DFT results

r²SCAN gives δ-AuSn in P63/mmc, #194 (+3% uniaxial strain along [1-100]) (remark: doubtful: the k-mesh, or the interpolation on it, may be too coarse) a shortest Au–neighbor distance in the first coordination shell of 2.786 Å.
r²SCAN predicts that InAuI2 in C2/m, #12 has a shortest Au–neighbor distance in the first coordination shell of 2.599 Å and a longest Au bond length in the first coordination shell of 2.936 Å.
r²SCAN predicts that Ca4Cu3AuGa2 in Cm has a shortest Au–neighbor distance in the first coordination shell of 2.661 Å and a longest Au bond length in the first coordination shell of 3.107 Å.
r²SCAN gives Au3CuAg2 in C2/m a shortest Au–neighbor distance in the first coordination shell of 2.808 Å and a longest Au bond length in the first coordination shell of 2.955 Å.
PBEsol predicts that AuAsTe4 in C2/m, #12 has a shortest Au–neighbor distance in the first coordination shell of 2.808 Å and a longest Au bond length in the first coordination shell of 2.843 Å.
r²SCAN predicts that Na4AuIBrCl in P2/m, #10 has a shortest Au–neighbor distance in the first coordination shell of 3.031 Å and a longest Au bond length in the first coordination shell of 3.042 Å.
r²SCAN gives CsRbK2Au2Sb2 in Pm, #6 a shortest Au–neighbor distance in the first coordination shell of 2.658 Å and a longest Au bond length in the first coordination shell of 2.659 Å.